r2SCAN run on Ag3 Au1 Ba2 In4 (space group P-4m2) finished: Au-site Vzz = 6.82 ×10²¹ V/m², quadrupole asymmetry parameter for gold = 0.00
r2SCAN run on Ge1 Ir1 Ti1 (space group Pnma) finished: unsigned quadrupole coupling constant (QCC) of Ir = 120 MHz, highest-frequency Ir NQR line = 63.5 MHz
r2SCAN run on Au1 N1 Ti2 V1 (space group P4/mmm), 197Au Mössbauer spectrum finished: Au quadrupole splitting = -0.16 mm/s, Au-site Vzz = -1.52 ×10²¹ V/m², quadrupole asymmetry parameter for gold = 0.00
r²SCAN + SOC run on Ni1 Rh4 (space group Immm) finished: orbital moment of Ni for a-axis magnetisation = 0.053 Bohr magnetons